Simulation summary

1. orthorhombic PdMgTe in Pnma, orthorhombic: r²SCAN CIE L* 67, a* coordinate in CIELAB color space 2, CIELAB b* (+ yellow, − blue) -2, C* (CIELAB color) 3